Calculated properties

BaAu2SiS4 (I222), temperature: 300 K by r2SCAN+rVV10 => median speed of heat-carrying phonons along the highest-κ direction 1.2 km s⁻¹, median relaxation time τ of the heat carriers in the direction of maximum thermal conductivity 9.6 ps
Ga8As7N (F-43m) by HSE06+SOC => ni at room temperature 2.1e+19 cm⁻³, ni at 600 K 4.2e+19 cm⁻³, ni at 900 K 6.6e+19 cm⁻³
In2TeO6 (P321), temperature: 600 K by r²SCAN => phonon frequency at 50% of cumulative κ_lat (grain size 100 nm) 62 cm-1, phonon frequency at 90% of cumulative κ_lat (grain size 100 nm) 168 cm-1
Ca3AlN3 (P21/c), electrons by r2SCAN+SOC => S at carrier concentration 1e+18 cm⁻³ and T = 600 K -620 μV K⁻¹, S at carrier concentration 1e+19 cm⁻³ and T = 600 K -426 μV K⁻¹, S at carrier concentration 1e+20 cm⁻³ and T = 600 K -262 μV K⁻¹, S at carrier concentration 1e+21 cm⁻³ and T = 600 K -138 μV K⁻¹